Simulation summary

At the PBEsol at r²SCAN's lattice level, a defect pair of C substituting for B and Si substituting for B (CB–SiB) in c-BN (charge state 0, Cs symmetry) shows a mean distance from C to 3 N neighbours (for the defect's C) of 1.494 Å and a mean distance from Si to 3 N neighbours (for the defect's Si) of 1.702 Å.